Formula	Symmetry	Functional	Remark	Formation energy [eV per atom]	experimental value
La2Al2Ge	Cmcm	GGA-PBEsol	-	-0.64	-
SrHfPd2	P4/mmm	TM	doubtful: it includes the strain energy of another functional's geometry	-0.52	-
YAl	Cmcm	MACE-MPA-0 (machine-learned potential)	-	-0.43	-
CoPdZn2	P4/mmm	GAM	doubtful: it includes the strain energy of another functional's geometry	-0.21	-
Ta2NbGa2	P4/mbm	GGA-PBEsol	-	-0.33	-
Cu2NiPd4	C2/m	MACE-MPA-0 (machine-learned potential)	-	-0.04	-
AgRh3Ni4Pt	Cm	r2SCAN+rVV10	doubtful: it includes the strain energy of another functional's geometry	0.10	-
W2Rh3Zn	P4/mmm	GGA-PBEsol	-	-0.29	-
AgCdAlTe3	Cm	PET-OMat-S (machine-learned potential)	-	-0.38	-
Ti4Ru5Sn	P4/mmm	vdW-DF-cx	doubtful: it includes the strain energy of another functional's geometry	-0.64	-
cubic titanium disulphide	-	r2SCAN+D3(BJ)	-	-1.58	TiS2 (hexagonal, P-3m1): formation enthalpy -407.1 kJ/mol (298 K)
PdPt3Cu4	Im-3m	r²SCAN	-	-0.13	-
Cu2ZnIn2SeS4	Cm	r²SCAN	-	-0.69	-
AuCuSn3	P-1	vdW-DF-cx	doubtful: it includes the strain energy of another functional's geometry	-0.10	-
Nb5Ir4Pd	P4/mmm	PET-OMAD-S (machine-learned potential)	-	-0.48	-
BaGa5	P6/mmm	r²SCAN	-	-0.29	-
Ca4Pd2N	I4/mmm	HSE	doubtful: it includes the strain energy of another functional's geometry	-0.64	-
SrHfP2	R3m	SCAN+rVV10	doubtful: it includes the strain energy of another functional's geometry	-1.28	-
chalcopyrite BeSiAs2	-	r²SCAN	-	-0.30	-
Mg2Rh5B4	Fmmm	mBEEF	doubtful: it includes the strain energy of another functional's geometry	-0.46	-
DyAl2Si2	P-3m1	SevenNet-0 (machine-learned potential)	not the ground state	-0.40	-
AgBSe2	P-1	LDA	doubtful: it includes the strain energy of another functional's geometry	0.07	-
CaScAu4	P4/mmm	GGA-PBEsol	-	-0.71	-
InGaAl4As6	Cm	PET-OMAD-S (machine-learned potential)	-	-0.36	-